Computed values

RPBE//rev-vdW-DF2 predicts that the elementary step CCHCH2CCCHCHC* → CCH2CHC* + CCHCHC* over Ru(0001) in the presence of 2.0 preadsorbed CN species per nm² (supercell area of 1.02 nm²) (remark: close to its periodic image, so may depend on the cell's size) has an ETS − EIS, with the adsorbed reactant as initial state of 0.89 eV, an Ea,rev (from separately adsorbed products) of 1.40 eV and a coverage-induced shift of the transition-state energy from its clean-surface value, both relative to the gas phase of 0.20 eV.
HSE06 on r2SCAN geometries gives an O atom (bonded to 2 In and 1 Ga; 2.70 Å from the defect) at interstitial H (charge -1; as H on metal; nearest metals In at 1.8 Å, In at 2.0 Å, In at 2.4 Å, In at 3.2 Å and In at 3.6 Å) in amorphous In-Ga-Zn-O (In:Ga:Zn = 4:1:1) (remark: such values missed their lab check; a learned potential made the glass; the structure isn't a minimum in HSE06; usually not the lowest form at this charge; includes a lasting rearrangement of the glass) a ¹⁷O NMR quadrupolar coupling parameter C_Q of 6.03 MHz.
r2SCAN ΔSCF on r2SCAN+rVV10 geometries predicts that an S atom (bonded to 2 H, and to Si of the surface) of intact adsorbed H2S on clean Si(100)-p(2×2) surface with asymmetric dimers (areal coverage of 0.85 per square nanometer) (remark: not checked against measurements; at best metastable, as a reacted form is lower) has a S 2p3/2 chemical shift referenced to the sulfur atom bonded to 2 H in the free H2S molecule of -0.65 eV, a ΔBE_initial(S 2p3/2) vs. S bonded to 2 H in H2S(g) of 2.67 eV and a core-hole screening part of the S 2p3/2 CLS relative to S coordinated to 2 H in an isolated H2S molecule of -3.32 eV.
RPBE//rev-vdW-DF2 predicts that the reaction MoF5* + SiI3* → MoF4* + SiFI3* on Si-terminated tetragonal MoSi2(112) (remark: only an estimate, as no saddle converged) has a ΔE‡ from the separately adsorbed reactants of 2.62 eV.
RPBE-D3//r2SCAN+rVV10 predicts that acetylacetone (enol) adsorbed on amorphous SiO2 with 2.1 OSiMe3 and 2.1 OH per nm² (coverage 0.69 per nm², reacted: C6H11O2 (with CH3 from the surface, on Si)) (remark: not checked against measurements; one small patch, and a learned potential made the glass; the surface is metastable, as it has a lower form; other products may be lower) has a reactive chemisorption energy, gas-phase reference (negative = exothermic) of -0.80 eV.
HSE06 gives an O vacancy with added H and OH near the interface of amorphous SiO2 on amorphous InGaZnO4 (model 2) (1.7 Å into the a-SiO2 from interface 1) (remark: one site in one model; includes a wider rearrangement of the stack; a lower structure may be missing; not checked against measurements) a reaction energy of passivation referenced to H2 and O2 molecules (exothermic < 0), Fermi level at amorphous InGaZnO4 mid-gap of -3.43 eV and a passivation reaction energy (negative if exothermic) from H2O (Fermi level at mid-gap of amorphous InGaZnO4) of -0.82 eV.
a collision-limit estimate on ωB97M-V//PBE0-D3(BJ) gives the gas-phase reaction BF2Cl → BF2 + Cl (remark: not checked against measurements) a maximum possible log10 k∞ at 200 °C, k∞ in s⁻¹ of -40.1, a maximum possible log10 k∞ at 300 °C, k∞ in s⁻¹ of -30.2 and a maximum possible log10 k∞ at 400 °C, k∞ in s⁻¹ of -23.2.
B2GP-PLYP-D3(BJ)//ωB97X-D3(BJ) predicts that gaseous SeO3 (name: selenium trioxide) has a vertical ionisation energy (VIE) of 13.14 eV and an adiabatic electron affinity EA_ad of 3.21 eV.
rev-vdW-DF2//r2SCAN+rVV10 gives bis(tert-butylimido)bis(dimethylamido)molybdenum adsorbed on a full inhibitor layer of acetylacetone (enol) (bound by Hacac → C5H7O2* + ½ H2; 3.4 per nm²), less one molecule per cell, on clean (100)-oriented TiN surface (surface cell area 1.78 nm²) (remark: not checked against measurements) a molecular adsorption energy (negative if bound) of -0.56 eV.
r2SCAN+rVV10 gives the reaction O-H* + RuCp2 → O-Ru(C5H5)* + CpH (RuCp2 = bis(cyclopentadienyl)ruthenium) on hydroxylated m-ZrO2(-111), bridging OH coverage 4.5 nm⁻² (surface cell area 1.33 nm²) (remark: this method missed its lab check on barriers) an energy barrier with respect to the adsorbed state of 2.03 eV and a ΔETS (vs. separated reactants) of 1.15 eV.
r2SCAN with half a core hole predicts that an O atom (of a hydroxyl; neighbours Ga at 1.86 Å (which has 5 O), In at 2.17 Å (6 O); H at 1.035 Å; 1.03 Å from the defect) at interstitial H (charge +1; as a hydroxyl; nearest metals Ga at 2.3 Å, Zn at 2.6 Å, In at 2.8 Å, In at 2.9 Å and In at 3.0 Å) in InGaZnO4 with an amorphous structure (1 eV broadening, energies calibrated against the measured ZnO peak) (remark: such values missed their lab check; a learned potential made the glass; includes a lasting rearrangement of the glass) has a X-ray absorption onset E_onset at the O K edge (0.25 Mb criterion) of 533.15 eV, a centroid energy of the O K-edge absorption spectrum between 528 and 548 eV of 540.30 eV, an O K-edge XAS peak position (1st of 2 peaks) of 538.8 eV and an O K-edge absorption peak energy (2nd of 2 peaks) of 541.5 eV.
r2SCAN+rVV10 gives O3 on the clean bixbyite In2O3(111) surface (molecularly adsorbed at 0.56 per nm²) (remark: the program warned about an electronic state; at best metastable, as a reacted form is lower in r2SCAN+rVV10) a shortest bond from adsorbate O to surface In of 2.32 angstrom and a largest change in d(O–O) from the free to the adsorbed molecule of 0.136 angstrom.
ωB97M-V/SMD//B3LYP-D4 predicts that the 2nd intermediate in Ge-O cleavage with HF2⁻(aq) as the etching species and the Ge(OH)2F-OGe(OH)3 cluster standing in for GeO2 (3 further explicit waters, etchant at 1 mol/L, associative path; at this point: adduct) has a Wiberg bond index (WBI) for the Ge-O bond to the departing group of 0.52, an IAO-derived charge of the germanium center of 1.78 e and an IAO charge q(O) of the leaving atom of -0.94 e.
harmonic transition-state theory on r2SCAN+rVV10//rev-vdW-DF2 predicts that the reaction Mo(PhEt)2* + O* → Mo(PhEt)* + cyclo[C(CH2CH3)(O)CHCHCHCHCH]* on Mo(321) (PhEt: ethylbenzene) (remark: the same calculation in rev-vdW-DF2 missed its lab check on barriers; close to its periodic image, so may depend on the cell's size; the saddle is only one stage's, and another may be higher; DFT didn't follow the whole path) has a log10 of the forward rate constant in s⁻¹ at 200 °C, per site at unit coverages of -14.2, a log10 of the forward rate constant in s⁻¹ at 300 °C, per site at unit coverages of -9.6, a log10 of the forward rate constant in s⁻¹ at 400 °C, per site at unit coverages of -6.4 and a log10 of the reverse rate constant in s⁻¹ at 300 °C, per site at unit coverages of 0.5.
r2SCAN-D4//PBE0-D3(BJ) gives the gas-phase reaction WO(OtBu)4 → WO(OH)(OtBu)3 + Me2C=CH2 (remark: not checked against measurements) a reaction enthalpy change, ΔH_rxn (298 K) of 63.0 kJ mol⁻¹.
transition-state theory on r2SCAN+rVV10 predicts that the reaction MoCl5 → MoCl4* + Cl* at a full inhibitor layer of (dimethylamino)trimethylsilane (bound by SiMe3(NMe2) + H* → SiC3H9* + C2H7N; 2.7 per nm²) on amorphous WO3 with 4.1 OH per nm² (a model of tungsten's native oxide) (1.46 nm² cell, gas at 10 Pa) (remark: not checked against measurements; a higher saddle may lie on the way; a surface atom is drawn up, over an unknown barrier; an unconfirmed saddle; one patch of a glass that a learned potential made; with estimated vibrations) has a log10 of the reverse rate constant in s⁻¹ at 400 °C of 5.1.
HISS predicts that one F atom replacing one O atom in amorphous In-Ga-Zn oxide (In:Ga:Zn atomic ratio 1:4:1) (in place of an O atom that had three Ga nearest neighbors at 1.80, 1.81 and 2.03 Å) (remark: a learned potential made the glass; not checked against measurements; one site in one model) has an O-vacancy filling reaction energy vs. ½F2 (q_empty = 0, q_filled = +1, EF at CBM, favorable below zero) of -3.51 eV and an O-vacancy filling reaction energy vs. ½F2 (q_empty = +2, q_filled = +1, EF at CBM, favorable below zero) of -6.82 eV.
optB88-vdW//rev-vdW-DF2 gives a (101) slab of intermetallic Al3Ti (I4/mmm) (outer planes as cut: Ti/Al/Al/Al at depths of 0.0/0.9/1.8/2.6 Å, axes: 3.8 × 3.8 × 8.6 Å) (remark: not checked against measurements) a specific surface energy (at mid-range chemical potentials) of 2.70 J/m^2.
harmonic transition-state theory on RPBE//rev-vdW-DF2 gives SiClI2_ads → SiI2_ads + Cl_ads on silicon-terminated tetragonal WSi2(112) (remark: a pose with a barely broken bond is lower; no saddle was found on the path) a log10 of the reverse rate constant in s⁻¹ at 300 °C, per site at unit coverages of 5.6.
PBE0-D3(BJ)/SMD//B3LYP-D4 predicts that Ge–Ge oxidation in GeH(GeH3)2–GeH3 (Ge cluster model) by HO2⁻(aq) (3 extra explicit waters, c(etchant) = 1 mol/L, oxidation in one step) (remark: this method missed its lab check; the change with temperature is unreliable; ωB97M-V's barriers for Ge and SiGe are far above those from measured etch rates) has a per-bond log10 TST rate (rate in s⁻¹) for 1 M etchant at T = 80 °C of -4.8.
RPBE//rev-vdW-DF2 gives Ta(HBr)NBr2 adsorbed on (10-11)-oriented ε-TaN terminated by nitrogen atoms (remark: the same calculation in rev-vdW-DF2 missed its lab check; some starts fell apart, so it may be short-lived) an E_f (vs. Ta(s), HBr(g), NH3(g), H2(g)) of -4.05 eV.
r2SCAN predicts that Al at the Rh(111)/3C-SiC(111) coincidence interface with Si-terminated SiC (A = 0.75 nm² per solute, coincidence lattice of 4:3 surface meshes, azimuthal rotation 30°, SiC strained by 0.7% and 0.7%) (remark: not checked against measurements; an idealized interface, with no sites tried inside the SiC) has a lowest segregation energy, referenced to a substitutional site in bulk Rh (negative values favour segregation) of -0.07 eV.
ωB97M-V//r2SCAN+rVV10 predicts that the etch step (*N)2(*NH)Si(NH2) + HF(g) → (*N)2SiF(NH2)···*NH2 (HF adding across the Si-N back bond (to *NH), with a neighbouring group of the surface as the proton's relay) on Si3N4(0001) (β phase) covered by NH2 at 6.0 per nm² and NH at 6.0 per nm² (1.50 nm² supercell) (remark: not checked against measurements) has an adsorption energy before reaction (negative if bound) of -0.68 eV and a ΔE from the separated reactants to the product of 0.35 eV.
r2SCAN gives an O atom (bonded to 1 In and 3 Zn; 2.84 Å from the defect) at an O vacancy holding one H (charge +1; as H on metal; the missing O was bonded to 2 In and 1 Zn; nearest metals Zn at 1.8 Å, In at 2.0 Å, In at 2.3 Å, In at 3.3 Å and Zn at 3.5 Å) in amorphous In-Ga-Zn-O (In:Ga:Zn = 2:1:3) (remark: not checked against measurements; a learned potential made the glass; without the cell's charged background, about 0.2 eV higher per unit of positive charge; with the core hole its sign may differ) a ΔEB(O 1s, initial state) with respect to the pristine-film O average of 0.69 eV and an initial-state contribution to the O 1s binding energy shift, referenced to the same atom with no defect present of 0.12 eV.
transition-state theory on r2SCAN+rVV10 predicts that the reaction Si-O + H2 → Si-H + H-O of one molecule with one Si-O bond in phosphosilicate glass with one P to eight Si (modelled as Si32P4O74) (at one 1.62 Å bond picked as typical, with the attacked Si bonded to 4 O, and the leaving O to 2 Si at an angle of 137° to the bond) (remark: not checked against measurements; the glass is a bond-switching model; no tunnelling or back reaction) has a log10 of the pre-exponential factor in s⁻¹ at 25 °C, including the zero-point contribution of 11.7, an intrinsic rate constant at 400 °C with the molecule in place at the bond (log10 of the value in s⁻¹) of -8.0, a base-10 logarithm of the per-bond reaction rate in s⁻¹ under equilibrium with the gas phase (p = 1 bar, T = 400 °C) of -13.9, a log10 of the pre-exponential factor in s⁻¹ at 400 °C, including the zero-point contribution of 11.6, an intrinsic rate constant at 900 °C with the molecule in place at the bond (log10 of the value in s⁻¹) of 0.2 and a base-10 logarithm of the per-bond reaction rate in s⁻¹ under equilibrium with the gas phase (p = 1 bar, T = 900 °C) of -5.1.
r2SCAN+rVV10 gives monoclinic (P21/c) HfO2 with Y on 12.5% of the cation sites, Ti on 6.25% of the cation sites and compensating vacancies on 3.12% of the O sites (stress-free, one quasi-random Hf26Y4Ti2O62 cell) an angle between the a and c axes of the monoclinic cell (β) of 99.3 deg and a volume per cation site of 34.67 Å³.
LDA on r2SCAN+rVV10 geometries gives a free-standing (011) slab of polar orthorhombic (Pca21) HfO2 with 8 cation layers (polar c axis, F⁻ adsorption on the positive face and F-for-O substitution on the negative face, 1 of each per 37 Å² surface cell) (remark: not checked against measurements) a specific surface energy (mean of both faces, relative to the crystal and free HF and H2O at 0 K) of 1.14 J/m^2, an E_form referenced to monoclinic P21/c bulk and free molecular HF and H2O at 0 K of 378.8 meV per cation, an energy of the parent bulk crystal relative to the bulk monoclinic (P21/c) phase of 48.6 meV per cation and a ΔE_vac (P+ surface minus P− surface) of 1.90 eV.
ωB97M-V/C-PCM//B3LYP-D4 gives the aqueous cleavage of the Si-O bond of SiF3-OSi(OH)2F (a cluster model of SiO2) by F⁻ (3 further explicit waters, etchant at 1 mol/L, associative path) (remark: this method missed its lab check; the change with temperature is unreliable) a per-bond log10 TST rate (rate in s⁻¹) for 1 M etchant at T = 80 °C of 5.0.
r2SCAN ΔSCF on r2SCAN+rVV10 geometries predicts that a C atom (bonded to 3 H and Ga; C-Ga 1.98 Å) of intact adsorbed GaMe3 on bare (0001) surface of α-Al2O3 (areal coverage of 0.73 per square nanometer) (remark: not checked against measurements; at best metastable, as a reacted form is lower) has a C 1s core-level shift relative to C bonded to 3 H and Ga in gas-phase GaMe3 of -0.45 eV, an initial-state part of the C 1s shift (relative to C bonded to 3 H and Ga in gaseous GaMe3) of 0.66 eV and a final-state (screening) part of the C 1s shift (relative to C bonded to 3 H and Ga in gaseous GaMe3) of -1.11 eV.
transition-state theory on rev-vdW-DF2//r2SCAN+rVV10 predicts that the reaction Hf(NMe2)4 → C8H23HfN4* + H* (by C-H scission; Hf(NMe2)4 = tetrakis(dimethylamido)hafnium) at a full inhibitor layer of butylamine (bound by BuNH2 → C4H10N* + ½ H2; 6.1 per nm²), less one molecule per cell, on bare Cu(111) (1.48 nm² cell, gas at 10 Pa) (remark: not checked against measurements; a product has no bond to the surface, and might desorb; assumes that the H is carried off; with estimated vibrations) has a log10 of the net turnover frequency in s⁻¹ at 150 °C, neglecting competing reactions of -33.3, a log10 of the net turnover frequency in s⁻¹ at 250 °C, neglecting competing reactions of -28.0 and a log10 of the net turnover frequency in s⁻¹ at 350 °C, neglecting competing reactions of -24.3.
rev-vdW-DF2 predicts that CH2OH on CO-precovered Rh(111) (9.9 CO/nm²) (supercell area of 1.01 nm²) has a shortest C–Rh bond length between adsorbate and surface of 2.18 angstrom, an intramolecular C–H bond length of the adsorbed species of 1.09 angstrom, an intramolecular C–O bond length of the adsorbed species of 1.37 angstrom and an intramolecular O–H bond length of the adsorbed species of 0.99 angstrom.
r2SCAN+rVV10 predicts that hydrogen adatom on the clean MgO (100) surface (surface concentration 0.71E14 cm-2) has a surface deformation energy of 0.55 eV, an interaction term of the adsorption energy, with adsorbate and surface in their deformed geometries of -1.22 eV, an adsorption energy contribution from nonlocal vdW correlation of -0.08 eV, a change in vibrational zero-point energy (ZPE) due to adsorption of 0.26 eV and a top harmonic vibrational wavenumber of the adsorbate of 2914 cm-1.